Calculations on lutetium niobate (space group P2/c, no. 13) with r2SCAN yield an electron effective mass of 2.28 mₑ.
With rVV10, we obtain for a nanosheet of boron phosphide (space group P6₃/mmc, no. 194) (4-layer) (remark: doubtful: the gap is so narrow that the bands may be inverted) an electron effective mass of 0.05 mₑ.
Calculations on Hf2SnPbSi4O16 (space group Imm2) with PBEsol yield an electron effective mass of 0.34 mₑ.
Calculations on Pb₃S₂Se (space group C2/m, no. 12) with PBE (remark: doubtful) yield an electron effective mass of 0.15 mₑ.